Computed values

When the aqueous cleavage of the Si-C bond of Si(OH)3-CH2NH2 (a cluster model of a low-k film, as made or after a plasma) by HF (with 3 extra explicit water molecules and 1 M etchant, via an associative route) is calculated with PBE0-D3(BJ)/SMD//B3LYP-D4 (remark: this method missed its lab check; the change with temperature is unreliable), the common logarithm of the transition-state theory (TST) rate per bond per second in 1 molar etchant at 80 °C is -4.7.
When the aqueous cleavage of the Si-O bond of Si(OSi(OH)3)2(OH)-OSi(OH)3 (a cluster model of SiO2) by water (extra explicit H2O: 3, medium: pure water, mechanism: associative) is calculated with ωB97M-V/C-PCM//B3LYP-D4 (remark: this method missed its lab check; the change with temperature is unreliable), the log10(k_Eyring/s⁻¹) per bond at 80 °C in pure water is -1.3 and the log10(k_Eyring/s⁻¹) per bond at 160 °C in pure water is -0.7.
We ran LC-ωPBE-D3(BJ)/SMD//B3LYP-D4 on aqueous-phase Si–C scission by HF2⁻ in the Si(OH)3-CH2SiH3 cluster model of SiC or SiCO (with 3 extra explicit water molecules and 1 M etchant, via an associative route) (remark: this method missed its lab check; the change with temperature is unreliable) and found that its common logarithm of the transition-state theory (TST) rate per bond per second in 1 molar etchant at 80 °C is -12.5.
We ran ωB97M-V/C-PCM//B3LYP-D4 on acid hydrolysis of the Ga–As bond in the GaAs cluster model Ga(OH)2(H2O)-AsH2 by aqueous H3O⁺ (no further explicit waters, etchant at 1 mol/L, hydrolysis) (remark: this method missed its lab check; the change with temperature is unreliable; the metal has fewer neighbors than in many solids, so may react far more easily than its film; the metal may hold too few waters; with so few waters the separated reactants lie too high, so the etchant seems too reactive; ωB97M-V's barriers on metals are below measured ones) and found that its common logarithm of the transition-state theory (TST) rate per bond per second in 1 molar etchant at 80 °C is -0.6 and its common logarithm of the transition-state theory (TST) rate per bond per second in 1 molar etchant at 160 °C is 2.0.
When aqueous Si–N cleavage of the SiF3-N(SiH3)2 cluster model of SiN_x with water as the reactant and HF as the promoter (with 3 extra explicit water molecules and 1 M etchant, via an associative route) is calculated with r2SCAN-D4/SMD//B3LYP-D4 (remark: this method missed its lab check; the change with temperature is unreliable; a structure keeps a stray imaginary mode; ωB97M-V's Si-N barriers are far below those from measured etch rates), the common logarithm of the transition-state theory (TST) rate per bond per second in 1 molar etchant at 80 °C is 2.5.
We ran LC-ωPBE-D3(BJ)/SMD//B3LYP-D4 on the GeH2F-GeH3 + H2O2 reaction in water (Ge–Ge bond oxidation, Ge cluster model) (microsolvated by 3 additional H2O, c(etchant) = 1 mol/L, oxidation in multiple steps) (remark: this method missed its lab check; the change with temperature is unreliable; ωB97M-V's barriers for Ge and SiGe are far above those from measured etch rates) and found that its common logarithm of the transition-state theory (TST) rate per bond per second in 1 molar etchant at 80 °C is -11.1.
We ran PBE0-D3(BJ)/SMD//B3LYP-D4 on aqueous Ti–N bond cleavage by HF and H3O⁺ in the Ti(OH)3-NHTi(OH)3 cluster model of an oxidized titanium nitride surface (with 3 extra waters treated explicitly, 1 mol L⁻¹ preassembled etchant, metal first coordinates the incoming group) (remark: this method missed its lab check; the change with temperature is unreliable; the metal has fewer neighbors than in many solids, so may react far more easily than its film; the metal may hold too few waters; ωB97M-V's barriers on metals are below measured ones; forms with a further bridge, which can be much lower, were left out) and found that its log10 of the per-bond transition state theory rate in s⁻¹ at 80 °C with 1 M preformed etchant complex is 10.0.
When aqueous-phase scission of the gallium–nitrogen bond in GaCl2(H2O)-NH2 (a molecular model for GaN) by HBr (with 3 extra waters treated explicitly, 1 mol L⁻¹ preassembled etchant, metal first coordinates the incoming group) is calculated with ωB97M-V/C-PCM//B3LYP-D4 (remark: this method missed its lab check; the change with temperature is unreliable; the metal has fewer neighbors than in many solids, so may react far more easily than its film; the metal may hold too few waters; ωB97M-V's barriers on metals are below measured ones), the log10 of the per-bond transition state theory rate in s⁻¹ at 80 °C with 1 M preformed etchant complex is 5.1.